Relaxed structures from a DFT study of N on O's site near the interface of Al2O3 on GaN(0001)

They can include metastable forms and reference structures, such as a clean host or a free molecule. Learned potentials proposed many of the starting structures, and made any amorphous part.

A periodic cell (Al104Ga150H8N151O157, net moment 1 μB), relaxed in HSE06:
570
Lattice="11.037 11.47 0 -11.92 11.47 0 -0.3313 -0.3754 23.6772" pbc="T T T"
N 2.551 3.999 0.033
N -0.51 4.766 0.044
N -3.614 5.489 0.036
N 0.794 10.082 0.043
N 0.363 21.557 0.045
N -3.152 13.93 0.147
N 8.297 13.919 0.11
N 2.088 15.471 0.087
N -0.951 16.258 0.144
N -4.037 16.973 0.068
N 0.348 1.681 0.184
N 4.758 6.272 0.199
N 1.69 7.06 0.249
N -4.51 8.552 0.152
N 6.968 8.553 0.162
N -7.563 9.368 0.19
N 3.903 9.362 0.188
N -5.366 11.646 0.244
N 6.098 11.638 0.237
N -0.098 13.155 0.208
N 4.311 17.734 0.17
N -1.43 7.823 0.289
N -2.319 10.884 0.287
N 9.162 10.887 0.281
N 1.253 18.534 0.264
N -1.861 19.305 0.302
Ga -0.995 3.012 0.738
Ga -8.922 10.633 0.741
Ga 2.544 10.623 0.745
Ga 4.717 12.949 0.673
Ga -6.741 12.956 0.685
Ga -9.755 13.674 0.685
Ga 1.722 13.661 0.711
Ga -4.539 15.213 0.698
Ga 6.914 15.203 0.668
Ga 1.224 5.229 0.751
Ga -1.879 5.98 0.764
Ga -4.914 6.746 0.767
Ga 3.479 7.575 0.828
Ga 0.344 8.348 0.831
Ga -5.798 9.829 0.829
Ga 5.667 9.825 0.829
Ga -0.51 11.332 0.803
Ga 7.861 12.197 0.85
Ga -1.423 14.482 0.798
Ga -7.607 15.943 0.753
Ga 3.874 15.939 0.753
Ga 0.797 16.715 0.815
Ga -2.325 17.479 0.823
Ga -5.352 18.222 0.789
Ga 3.051 19.045 0.823
Ga -0.087 19.829 0.844
Ga -0.948 22.809 0.796
Ga -2.786 9.075 0.883
Ga 8.692 9.084 0.888
Ga -3.605 12.2 0.865
N 2.12 2.205 2.66
N -0.972 2.973 2.699
N 4.311 4.49 2.714
N 1.232 5.259 2.711
N -1.858 6.008 2.728
N -4.944 6.788 2.729
N -8.93 10.628 2.705
N 2.541 10.622 2.71
N -0.522 11.374 2.747
N -6.726 12.916 2.67
N 4.744 12.912 2.664
N 1.674 13.673 2.681
N -1.408 14.446 2.744
N -4.515 15.202 2.692
N 6.955 15.198 2.669
N 3.868 15.962 2.716
N -5.382 18.258 2.745
N -0.961 22.845 2.737
N 3.439 7.564 2.762
N 0.356 8.329 2.766
N -2.752 9.09 2.807
N 8.728 9.092 2.811
N -5.824 9.858 2.766
N 5.649 9.854 2.765
N -3.624 12.163 2.791
N 7.849 12.16 2.776
N 0.794 16.736 2.755
N -2.298 17.488 2.77
N 3.002 19.037 2.76
N -0.08 19.803 2.777
Ga 0.358 1.703 3.344
Ga 2.549 3.98 3.35
Ga -3.63 5.498 3.345
Ga -8.483 12.412 3.34
Ga 2.993 12.405 3.345
Ga -6.275 14.69 3.339
Ga 5.201 14.686 3.33
Ga -0.53 4.748 3.366
Ga 4.766 6.275 3.359
Ga 1.672 7.037 3.382
Ga -1.418 7.795 3.378
Ga -4.518 8.567 3.405
Ga 6.96 8.571 3.409
Ga -7.603 9.361 3.373
Ga 3.869 9.358 3.375
Ga 0.797 10.109 3.403
Ga -2.295 10.88 3.405
Ga 9.184 10.886 3.396
Ga -5.405 11.656 3.374
Ga 6.068 11.656 3.365
Ga -0.082 13.165 3.371
Ga -3.186 13.955 3.385
Ga 8.291 13.957 3.356
Ga 2.112 15.446 3.368
Ga -0.969 16.223 3.404
Ga -4.071 16.972 3.374
Ga 4.327 17.744 3.358
Ga 1.239 18.517 3.401
Ga -1.855 19.278 3.399
Ga 0.361 21.587 3.401
N 0.35 1.694 5.306
N 2.541 3.985 5.311
N -0.533 4.749 5.324
N -3.628 5.517 5.301
N 4.761 6.29 5.313
N 1.664 7.04 5.334
N -1.416 7.805 5.332
N -4.512 8.588 5.348
N -7.61 9.357 5.325
N 3.866 9.357 5.325
N 0.783 10.104 5.347
N 9.188 10.881 5.343
N -5.401 11.652 5.324
N 6.077 11.653 5.315
N -8.493 12.408 5.301
N 2.982 12.406 5.305
N -0.093 13.161 5.327
N -3.178 13.939 5.341
N 8.3 13.942 5.314
N -6.275 14.695 5.299
N 5.201 14.695 5.291
N 2.099 15.452 5.326
N -4.068 16.987 5.324
N 4.319 17.76 5.313
N 1.226 18.513 5.349
N -1.854 19.278 5.347
N 0.347 21.577 5.344
N 6.969 8.588 5.351
N -2.293 10.88 5.353
N -0.975 16.219 5.355
Ga 4.315 4.5 5.925
Ga -4.946 6.794 5.947
Ga 3.431 7.566 5.948
Ga 4.744 12.918 5.945
Ga 6.966 15.209 5.94
Ga 3.874 15.97 5.927
Ga -0.085 -0.082 5.984
Ga 2.105 2.203 5.966
Ga -0.969 2.965 5.963
Ga 1.224 5.26 5.978
Ga -1.866 6.022 5.954
Ga 6.531 6.796 5.954
Ga -8.043 7.568 5.955
Ga 0.344 8.318 5.981
Ga -2.732 9.089 5.973
Ga 8.748 9.093 5.975
Ga -5.843 9.87 5.964
Ga 5.635 9.87 5.956
Ga -8.931 10.63 5.973
Ga 2.543 10.629 5.974
Ga -0.529 11.384 5.999
Ga -3.631 12.149 5.971
Ga 7.849 12.154 5.951
Ga -6.732 12.919 5.952
Ga 1.663 13.67 5.98
Ga -1.409 14.431 5.989
Ga -4.513 15.208 5.961
Ga 0.786 16.731 5.996
Ga -2.307 17.495 5.975
Ga -0.094 19.793 5.991
N 2.095 2.202 7.929
N -0.963 2.956 7.924
N -4.069 3.743 7.89
N 4.312 4.513 7.87
N -1.874 6.022 7.905
N -4.94 6.815 7.892
N 6.538 6.815 7.899
N -8.054 7.575 7.905
N 3.425 7.575 7.9
N 0.344 8.314 7.936
N -2.717 9.091 7.924
N -5.851 9.884 7.913
N 5.63 9.883 7.902
N -8.947 10.629 7.923
N 2.528 10.631 7.923
N -11.994 11.375 7.939
N -3.634 12.139 7.926
N 7.852 12.143 7.903
N -6.747 12.923 7.899
N 4.728 12.923 7.892
N 1.65 13.671 7.941
N -4.512 15.211 7.912
N 3.866 15.983 7.871
N -2.315 17.492 7.925
N -0.095 19.785 7.945
N -3.156 20.562 7.924
N 1.214 5.262 7.95
N -0.52 11.376 7.955
N -1.404 14.421 7.951
N 0.772 16.731 7.967
Ga -2.745 2.458 8.525
Ga 2.569 3.983 8.532
Ga -3.637 5.529 8.55
Ga -6.712 6.3 8.488
Ga 4.766 6.301 8.491
Ga -4.504 8.617 8.515
Ga 6.977 8.62 8.511
Ga -7.619 9.364 8.545
Ga 3.861 9.368 8.533
Ga 6.071 11.676 8.539
Ga -3.187 13.923 8.546
Ga -6.292 14.706 8.512
Ga 5.19 14.707 8.496
Ga 2.125 15.448 8.548
Ga 0.342 1.672 8.609
Ga -0.578 4.751 8.566
Ga 1.674 7.058 8.568
Ga -1.416 7.788 8.578
Ga -10.689 10.087 8.612
Ga 0.787 10.084 8.614
Ga -2.288 10.879 8.583
Ga 9.194 10.883 8.568
Ga -5.416 11.675 8.568
Ga -8.499 12.401 8.576
Ga 2.976 12.403 8.585
Ga -0.095 13.139 8.64
Ga -1.018 16.218 8.585
Ga -4.08 17 8.562
Ga 1.233 18.527 8.579
Ga -1.855 19.261 8.588
N -6.701 6.32 10.412
N 4.779 6.322 10.418
N -4.497 8.67 10.448
N 6.989 8.674 10.443
N -6.302 14.728 10.443
N 5.182 14.731 10.42
N -2.745 2.465 10.462
N 2.596 3.984 10.492
N -0.608 4.751 10.54
N -3.667 5.536 10.512
N -1.415 7.756 10.531
N -7.634 9.376 10.488
N 3.85 9.387 10.473
N -2.268 10.888 10.531
N 9.218 10.892 10.514
N -5.453 11.727 10.523
N 6.049 11.725 10.482
N -8.528 12.395 10.532
N 2.949 12.401 10.541
N -3.19 13.928 10.482
N 2.149 15.449 10.509
N -4.112 17.007 10.526
N -1.853 19.227 10.544
N 0.331 1.642 10.601
N 1.697 7.034 10.554
N -10.679 10.025 10.58
N 0.798 10.021 10.579
N -0.103 13.107 10.64
N -1.052 16.215 10.56
N 1.249 18.502 10.563
Ga -4.096 3.724 11.041
Ga 1.217 5.222 10.989
Ga 5.631 9.935 11.045
Ga 0.774 16.69 11.009
Ga -1.013 2.938 11.125
Ga 4.367 4.562 11.082
Ga -4.969 6.871 11.065
Ga 6.511 6.881 11.069
Ga -7.994 7.584 11.087
Ga 3.489 7.6 11.072
Ga -2.711 9.108 11.092
Ga 8.773 9.119 11.087
Ga -5.855 9.921 11.068
Ga 4.709 12.992 11.146
Ga -4.538 15.192 11.053
Ga 3.927 16.027 11.068
Ga 2.109 2.215 11.158
Ga 0.332 8.239 11.246
Ga -8.945 10.618 11.218
Ga 2.532 10.619 11.213
Ga -3.648 12.145 11.174
Ga 7.839 12.151 11.154
Ga -6.8 13.004 11.187
Ga 1.675 13.689 11.219
Ga -1.457 14.4 11.152
Ga -1.949 6.026 11.268
Ga -11.992 11.281 11.287
Ga -0.516 11.268 11.306
Ga -2.391 17.494 11.274
Ga -0.106 19.713 11.257
H -3.614 12.105 12.713
H 7.887 12.113 12.692
O 1.086 5.026 12.82
O -4.896 7.377 12.832
O 6.593 7.411 12.831
O 0.635 16.519 12.842
O -7.608 7.488 12.889
O 3.903 7.553 12.871
O -2.414 8.957 12.919
O -6.159 9.971 12.886
O 5.344 10.034 12.861
O 4.381 13.369 12.923
O -4.632 14.841 12.876
O 6.857 14.847 12.863
O 4.289 16.227 12.921
O -7.178 16.258 12.947
O -2.834 20.459 12.921
O 1.829 2.427 12.989
O -7.216 13.473 12.959
O -1.089 3.016 13.066
O -2.445 6.138 13.129
O 0.214 7.844 13.144
O -0.253 10.694 13.101
O 2.547 10.836 13.104
O -8.921 10.859 13.109
O 1.379 13.957 13.059
O -1.555 14.486 13.087
O -2.891 17.623 13.139
O -0.683 22.207 13.09
O -0.212 19.352 13.175
Al 0.532 3.566 13.742
Al -3.343 7.671 13.67
Al 5.133 14.761 13.734
Al -3.765 19.167 13.655
Al -6.188 8.35 13.805
Al 5.315 8.429 13.797
Al -6.328 14.793 13.77
Al 0.033 15.08 13.792
Al -2.767 2.925 13.867
Al 4.05 6.126 13.896
Al 0.839 6.382 13.918
Al 4.17 10.933 13.915
Al -3.231 14.374 13.905
Al 3.56 17.523 13.925
Al 0.379 17.865 13.945
Al -7.32 10.842 13.958
Al -0.924 9.192 14.076
Al -1.342 20.715 14.068
Al 1.115 11.095 14.337
Al -10.365 11.194 14.319
Al -9.017 13.85 14.426
Al 2.332 13.875 14.571
O 2.446 6.204 14.717
O -3.284 12.792 14.749
O 8.171 12.819 14.725
O -0.283 5.289 14.838
O 6.987 8.637 14.844
O -0.75 16.719 14.828
O 1.963 17.68 14.779
Al -2.136 5.748 14.911
O -4.536 8.616 14.852
Al -2.598 17.222 14.922
O -7.24 9.383 14.984
O 4.288 9.466 14.961
O -6.435 11.944 15.005
O 5.058 11.976 15.014
O 3.635 15.049 15.003
O -6.401 6.836 15.051
O 5.08 6.906 15.062
O -1.885 7.633 15.11
O -7.769 14.993 15.058
O -2.272 19.114 15.107
O 0.378 0.851 15.15
O -2.533 4.043 15.159
O 0.671 9.562 15.236
O -2.068 10.241 15.209
O 9.452 10.295 15.223
O -0.042 12.224 15.19
O 2.565 12.223 15.241
O -5.239 14.436 15.215
O 6.176 14.472 15.222
O -2.954 15.502 15.19
O 1.413 3.167 15.266
O -8.917 12.244 15.252
O 0.262 21.16 15.254
Al -1.798 11.959 15.368
Al 9.677 12.034 15.355
O 0.846 14.616 15.377
Al -4.928 12.63 15.58
Al 6.553 12.668 15.577
O -3.95 5.964 15.682
O -4.411 17.415 15.671
Al -3.546 9.641 15.933
Al 7.982 9.652 15.93
Al -5.004 7.321 16.127
Al 6.513 7.348 16.119
Al -4.037 4.244 16.274
Al -4.472 15.692 16.296
Al 2.488 6.547 16.448
O -4.258 11.097 16.544
O 7.221 11.088 16.519
Al -7.471 12.325 16.524
Al 4.032 12.326 16.5
Al 1.943 17.955 16.534
Al 0.592 2.122 16.551
Al -0.106 5.237 16.628
Al 4.11 9.2 16.648
Al 0.147 13.411 16.646
Al -0.63 16.498 16.628
Al -7.439 9.139 16.672
Al 3.892 15.43 16.729
O -1.198 1.628 16.758
O 0.764 6.756 16.761
O 2.667 8.241 16.817
O -1.623 12.889 16.845
Al -7.645 15.392 16.779
O -8.945 8.223 16.858
Al 0.926 8.882 16.861
Al 0.531 20.65 16.913
O -1.727 5.845 16.977
O -2.207 17.3 16.961
O 0.287 17.898 16.953
Al -2.284 19.088 17.021
Al -1.938 7.615 17.051
O -3.569 8.294 17.098
O 7.989 8.29 17.074
O -5.812 12.907 17.196
O 5.696 12.918 17.199
O 3.357 13.841 17.295
O 0.168 3.744 17.447
O 3.182 5.239 17.393
O -6.191 8.029 17.351
O 5.358 8.09 17.355
O -0.783 8.894 17.447
O -8.167 13.815 17.446
O -6.035 15.963 17.366
O 5.465 15.992 17.372
O 2.788 16.688 17.423
O -7.526 10.742 17.452
O 3.988 10.774 17.471
O -0.516 14.992 17.521
O -1.142 20.383 17.452
O -3.002 3.841 17.76
O -3.434 15.295 17.783
Al -2.056 2.428 18.033
Al 6.647 11.786 18.042
Al -2.362 13.936 18.026
Al -4.794 11.845 18.067
O 1.049 12.85 18.117
N 1.22 1.533 18.287
O 1.508 9.787 18.447
O -9.923 9.887 18.511
Al -2.395 5.325 18.73
O 8.007 12.582 18.725
Al -2.849 16.838 18.698
O -3.442 12.655 18.752
O -1.809 7.166 19.024
Al 2.838 13.784 18.981
O -2.208 18.701 19.003
Al -6.414 7.669 19.074
Al 5.069 7.691 19.061
Al -1.202 9.33 19.124
Al -1.657 20.753 19.144
Al 0.449 3.26 19.243
O -5.586 10.795 19.239
Al 1.086 11.409 19.172
Al -8.373 13.853 19.236
Al -5.973 16.142 19.176
Al 5.444 16.1 19.2
Al -7.403 10.637 19.344
O 5.888 10.766 19.253
O -0.64 11.034 19.314
Al -10.404 11.457 19.29
O 1.672 15.143 19.346
O -1.013 2.212 19.446
O 2.289 3.694 19.43
Al 2.924 5.375 19.372
O -6.833 6.005 19.436
O 4.661 6.008 19.387
O 1.637 6.647 19.417
O -7.74 8.805 19.42
O 3.729 8.803 19.436
O -2.8 10.125 19.384
O 8.672 10.1 19.363
Al 4.074 10.641 19.369
Al -0.15 14.933 19.396
Al 2.485 16.779 19.38
O -1.091 22.472 19.377
O -0.765 4.891 19.519
O -1.384 13.671 19.519
O -1.212 16.433 19.45
O 1.242 18.112 19.478
O -8.524 12.071 19.59
O 2.929 12.054 19.591
O -3.95 5.182 19.716
Al 1.912 8.445 19.652
Al -2.075 11.976 19.685
Al 9.389 11.959 19.677
O 4.349 14.741 19.677
O -4.361 16.701 19.721
Al 1.499 19.914 19.66
Al -0.226 6.635 19.834
O -6.899 14.735 19.751
Al -0.626 18.13 19.815
O -4.992 8.106 19.941
Al -4.377 9.697 19.873
Al 7.105 9.68 19.879
O 6.488 8.09 19.954
O 0.083 8.486 20.092
O -0.321 19.965 20.092
O 1.134 11.157 21.129
O -10.32 11.188 21.174
O 0.571 3.509 21.258
O 3.056 5.189 21.315
O -7.497 10.613 21.317
O 3.96 10.615 21.325
O 6.27 13.541 21.349
O 0.091 15.093 21.32
O 2.605 16.59 21.308
O -2.582 12.096 21.429
O 8.857 12.095 21.406
O -5.14 13.53 21.426
O 2.025 8.627 21.471
O -9.434 8.65 21.478
O 2.945 13.74 21.543
O -8.449 13.759 21.466
O 5.359 16.23 21.54
O -2.535 3.83 21.57
O -0.688 6.304 21.567
O -4.245 9.759 21.642
O 7.241 9.754 21.645
Al -6.582 14.44 21.639
Al 4.787 14.406 21.558
O -2.945 15.337 21.61
O -6.086 16.279 21.598
O -1.133 17.786 21.562
Al -3.878 5.116 21.652
O -3.461 6.911 21.727
O -6.649 7.636 21.746
Al -8.729 11.917 21.691
Al 2.702 11.912 21.676
Al -4.295 16.617 21.685
O -3.889 18.401 21.744
O -1.886 20.73 21.748
Al 2.257 3.651 21.796
Al -0.849 4.464 21.767
O 4.83 7.646 21.758
O -1.457 9.252 21.758
Al 0.465 9.577 21.772
Al 0.042 21.057 21.78
Al -4.844 8.064 21.89
Al 6.631 8.068 21.904
Al -3.525 13.604 21.941
Al 7.884 13.595 21.903
Al 1.79 15.104 21.874
Al -1.302 15.995 21.941
Al 4.488 5.909 22.024
Al -7.809 8.999 22.013
Al 3.649 8.996 22.008
Al 4.037 17.357 21.983
Al -1.848 7.508 22.141
Al -2.715 10.468 22.145
Al 8.766 10.473 22.141
Al -2.279 18.996 22.155
H 0.002 1.29 22.842
H 1.36 6.727 22.909
H -5.654 11.245 22.903
H 5.802 11.233 22.896
H -0.459 12.763 22.867
H 0.915 18.183 22.923
N -8.806 11.995 23.647
N 2.648 11.977 23.654
N -6.64 14.344 23.673
N 4.813 14.33 23.653
